r2SCAN meta-GGA run on ZrBe₂ intermetallic [P6/mmm] finished: density = 4.43 g cm⁻³, cohesive energy = 4.62 eV/atom, total density of states (TDOS) at EF = 0.559 per eV per atom; vs experiment: density = 4.429 g/cm³ (X-ray density)
r2SCAN meta-GGA run on ScMn₆GaPb₅ intermetallic [Pmm2] finished: density = 8.59 g cm⁻³, decomposition energy ΔEd (compound minus competing phases) = 93 meV/atom, cohesive energy = 3.14 eV/atom, total density of states (TDOS) at EF = 0.66 per eV per atom
DFT (PBE) run on Pd₅Sn₃ intermetallic [Pbam] finished: density = 10.44 g cm⁻³, decomposition energy ΔEd (compound minus competing phases) = 54 meV/atom, cohesive energy = 3.98 eV/atom, total density of states (TDOS) at EF = 0.48 per eV per atom
PBE+U run on LiCr2O4 [P21/c] finished: density = 4.24 g cm⁻³, total density of states (TDOS) at EF = 0.22 per eV per atom
r2SCAN+U run on Fe3O4 [I212121] finished: density = 5.08 g cm⁻³, decomposition energy ΔEd (compound minus competing phases) = 16 meV/atom; vs experiment: Fe3O4 (magnetite, Fd-3m): density = 5.1 g/cm³ (296 K)
r2SCAN+rVV10 run on tetragonal potassium hexabromotellurate finished: density = 3.85 g cm⁻³, decomposition energy ΔEd (compound minus competing phases) = 8 meV/atom, cohesive energy = 2.62 eV/atom
r2SCAN meta-GGA run on CaAu₂Ga intermetallic [Cmcm] finished: density = 10.46 g cm⁻³, cohesive energy = 3.60 eV/atom, total density of states (TDOS) at EF = 0.37 per eV per atom
r2SCAN meta-GGA run on KAgF4 [I4/mcm] finished: density = 3.76 g cm⁻³, decomposition energy ΔEd (compound minus competing phases) = -82 meV/atom, cohesive energy = 3.13 eV/atom; vs experiment: density = 3.81 g/cm³ (KBrF4 type, powder, X-ray density)
DFT (PBE) run on Cs2HgTe2 [Pbam] finished: density = 4.65 g cm⁻³, decomposition energy ΔEd (compound minus competing phases) = -66 meV/atom, cohesive energy = 2.09 eV/atom
r2SCAN meta-GGA run on dibarium silicide [Pnma] finished: density = 4.34 g cm⁻³, decomposition energy ΔEd (compound minus competing phases) = -41 meV/atom, cohesive energy = 3.36 eV/atom
r2SCAN+rVV10 run on potassium barium copper arsenide KBa₂Cu₃As₃ [P6̄2m] finished: density = 5.53 g cm⁻³, decomposition energy ΔEd (compound minus competing phases) = 9 meV/atom, cohesive energy = 3.73 eV/atom, total density of states (TDOS) at EF = 0.20 per eV per atom
r2SCAN meta-GGA run on KTm(SO4)2 [C2/m] finished: density = 3.53 g cm⁻³, decomposition energy ΔEd (compound minus competing phases) = 8 meV/atom